{"compound": "(001)-oriented monoclinic HfO2 after surface hydroxylation (7.6 × 10¹⁴ OH/cm² in bridging sites)", "system": "Cl atom (in AlCl2; bonded to Al) of the adsorbed product of the step O-H* + AlCl3 → O-AlCl2* + HCl, 0.95 nm⁻² coverage", "method": "r2SCAN ΔSCF on r2SCAN+rVV10 geometries", "remark": "its lab check passed, but had no case like this; the product may have lower forms", "Cl 2p3/2 core ionization energy (relative to the vacuum level of the surface with no adsorbate, calibrated using one experimental peak) [eV]": 203.53}
{"compound": "hydroxylated monoclinic ZrO2(-111), with 4.5 bridging OH per nm²", "system": "Cl atom (bonded to B, and to Zr of the surface; one of 2 alike) of intact adsorbed BCl3, coverage 0.75 per nm²", "method": "r2SCAN ΔSCF on r2SCAN+rVV10 geometries", "remark": "its lab check passed, but had no case like this; a bond of the surface opens", "Cl 2p3/2 core ionization energy (relative to the vacuum level of the surface with no adsorbate, calibrated using one experimental peak) [eV]": 204.47}
{"compound": "Cl-terminated α-cristobalite SiO2(101) (4.9 Cl/nm²)", "system": "surface Cl atom (bonded to Ga of the adsorbate; 0.7 Å above the adsorbate-free surface's top heavy atom) beside reacted GaMe3 (split into C2H6ClGa (with Cl from the slab, with no bond to the surface) and CH3 (on Si)), 0.61 nm⁻² coverage", "method": "r2SCAN ΔSCF on r2SCAN+rVV10 geometries", "remark": "its lab check passed, but had no case like this; other products may be lower", "Cl 2p3/2 core ionization energy (relative to the vacuum level of the surface with no adsorbate, calibrated using one experimental peak) [eV]": 204.13}